Computed values

CuHg2AlS4 (No. 121)
functional: r²SCAN
density: 5.89 g/cm^3
cohesive energy per atom: 3.09 eV per atom

Li9AgCd2 (P-1)
functional: r2SCAN+rVV10
density: 3.07 g/cm^3
energy above the convex hull of competing phases: 8 meV atom⁻¹
cohesive energy per atom: 1.83 eV per atom
density of states at the Fermi energy: 0.33 per eV per atom

Mg5Ag3 (No. 140)
functional: GGA-PBEsol
density: 4.85 g/cm^3
energy above the convex hull of competing phases: 14 meV atom⁻¹
density of states at the Fermi energy: 0.19 per eV per atom

Ba2SrIn2O6 (No. 139)
functional: r²SCAN
density: 6.26 g/cm^3
energy above the convex hull of competing phases: -1 meV atom⁻¹
cohesive energy per atom: 4.97 eV per atom

NbV2C (No. 63)
functional: r²SCAN
density: 7.25 g/cm^3
energy above the convex hull of competing phases: 27 meV atom⁻¹
cohesive energy per atom: 6.27 eV per atom
density of states at the Fermi energy: 0.43 per eV per atom

Sr4Nb5O15 (C2/m)
functional: r²SCAN
density: 5.45 g/cm^3
energy above the convex hull of competing phases: 1 meV atom⁻¹
cohesive energy per atom: 6.52 eV per atom
density of states at the Fermi energy: 0.21 per eV per atom

Pr2ErSi2 (No. 127)
functional: r²SCAN
density: 6.51 g/cm^3
energy above the convex hull of competing phases: -19 meV atom⁻¹
density of states at the Fermi energy: 0.75 per eV per atom

YSb3Te6 (No. 166)
functional: r2SCAN+rVV10
density: 6.03 g/cm^3
energy above the convex hull of competing phases: 13 meV atom⁻¹
cohesive energy per atom: 3.28 eV per atom

Ba2BiInS5 (No. 36)
functional: r2SCAN+rVV10
density: 5.15 g/cm^3
energy above the convex hull of competing phases: -21 meV atom⁻¹
cohesive energy per atom: 4.30 eV per atom
experiment: density 5.118 g/cm³ (single crystal, 293 K, X-ray density, single-crystal X-ray diffraction)

YZr5N6 (No. 12)
functional: r²SCAN
density: 7.02 g/cm^3
energy above the convex hull of competing phases: 22 meV atom⁻¹
cohesive energy per atom: 7.04 eV per atom
density of states at the Fermi energy: 0.31 per eV per atom

ZnPtF6 (No. 148)
functional: r²SCAN
density: 6.33 g/cm^3
energy above the convex hull of competing phases: -85 meV atom⁻¹
cohesive energy per atom: 3.48 eV per atom
experiment: density 6.31 g/cm³ (LiSbF6 type, powder)

tetragonal SiS2 (I-42d)
functional: r2SCAN+rVV10
density: 2.35 g/cm^3
energy above the convex hull of competing phases: 7 meV atom⁻¹
cohesive energy per atom: 4.40 eV per atom
experiment: SiS2 (Ibam): cohesive energy 4.21 eV per atom (heats of formation); SiS2 (orthorhombic, Ibam): density 2.04 g/cm³

CsScW2O8 (No. 164)
functional: r²SCAN
density: 4.64 g/cm^3
energy above the convex hull of competing phases: 9 meV atom⁻¹
cohesive energy per atom: 6.30 eV per atom

L12 PuPb3
functional: r²SCAN
density: 12.50 g/cm^3
energy above the convex hull of competing phases: -73 meV atom⁻¹
cohesive energy per atom: 3.28 eV per atom
density of states at the Fermi energy: 1.18 per eV per atom
experiment: density 12.86 g/cm³ (probably ordered AuCu3 type, X-ray)

behierite (tantalum orthoborate)
functional: r²SCAN
density: 8.00 g/cm^3
energy above the convex hull of competing phases: -68 meV atom⁻¹
cohesive energy per atom: 7.18 eV per atom
experiment: density 7.86 g/cm³ (behierite)

Zn3NiSn4P16O48 (P1)
functional: r²SCAN
density: 3.24 g/cm^3
energy above the convex hull of competing phases: 60 meV atom⁻¹
cohesive energy per atom: 5.07 eV per atom

Pd7Cu (Fm-3m)
functional: r²SCAN
density: 11.53 g/cm^3
energy above the convex hull of competing phases: 0 meV atom⁻¹
cohesive energy per atom: 4.10 eV per atom
density of states at the Fermi energy: 1.20 per eV per atom

Ca4FeO6 (No. 167)
functional: r²SCAN
density: 3.82 g/cm^3
cohesive energy per atom: 5.46 eV per atom

6H-rubidium magnesium trifluoride
functional: r²SCAN
density: 3.98 g/cm^3
energy above the convex hull of competing phases: -12 meV atom⁻¹
cohesive energy per atom: 4.56 eV per atom

SiPN3 (P21)
functional: r²SCAN
density: 3.00 g/cm^3
energy above the convex hull of competing phases: 10 meV atom⁻¹
cohesive energy per atom: 5.29 eV per atom

CuPSe (No. 62)
functional: r²SCAN
density: 4.97 g/cm^3
energy above the convex hull of competing phases: 6 meV atom⁻¹
cohesive energy per atom: 3.45 eV per atom
density of states at the Fermi energy: 0.18 per eV per atom

Rh4SnSb (No. 26)
functional: r²SCAN
density: 11.35 g/cm^3
energy above the convex hull of competing phases: 10 meV atom⁻¹
cohesive energy per atom: 4.93 eV per atom
density of states at the Fermi energy: 0.80 per eV per atom

Ag4SiO4 (silver orthosilicate) (No. 86)
functional: r²SCAN
density: 6.65 g/cm^3
energy above the convex hull of competing phases: -9 meV atom⁻¹
cohesive energy per atom: 4.17 eV per atom

CeAg2Si2 (No. 139)
functional: r²SCAN
density: 7.10 g/cm^3
energy above the convex hull of competing phases: -16 meV atom⁻¹
cohesive energy per atom: 4.26 eV per atom
density of states at the Fermi energy: 0.29 per eV per atom

AgSi29N40 (No. 6)
functional: r²SCAN
density: 3.33 g/cm^3
cohesive energy per atom: 5.84 eV per atom

Hf6Rh7Al16 (Fm-3m)
functional: r²SCAN
density: 8.10 g/cm^3
energy above the convex hull of competing phases: -25 meV atom⁻¹
cohesive energy per atom: 5.47 eV per atom
density of states at the Fermi energy: 0.55 per eV per atom

Hf2TcAl (P4/mmm)
functional: r²SCAN
density: 11.15 g/cm^3
energy above the convex hull of competing phases: -7 meV atom⁻¹
cohesive energy per atom: 6.19 eV per atom
density of states at the Fermi energy: 0.24 per eV per atom

SrPbO3 (Imma)
functional: r2SCAN+rVV10
density: 7.76 g/cm^3
energy above the convex hull of competing phases: 20 meV atom⁻¹
cohesive energy per atom: 4.70 eV per atom
experiment: SrPbO3 (orthorhombic distorted perovskite, Pnma): density 7.79 g/cm³

TaBSe (No. 166)
functional: r2SCAN+rVV10
density: 9.95 g/cm^3
energy above the convex hull of competing phases: -34 meV atom⁻¹
cohesive energy per atom: 6.62 eV per atom
density of states at the Fermi energy: 0.16 per eV per atom

BaPt3Ga2 (No. 191)
functional: r²SCAN
density: 12.47 g/cm^3
energy above the convex hull of competing phases: -37 meV atom⁻¹
cohesive energy per atom: 5.02 eV per atom
density of states at the Fermi energy: 0.27 per eV per atom

SrLaNi8B2 (No. 191)
functional: LDA
density: 8.18 g/cm^3
energy above the convex hull of competing phases: -14 meV atom⁻¹
density of states at the Fermi energy: 0.31 per eV per atom

PbMgCdO4 (No. 91)
functional: r2SCAN+rVV10
density: 7.29 g/cm^3
energy above the convex hull of competing phases: 7 meV atom⁻¹
cohesive energy per atom: 4.22 eV per atom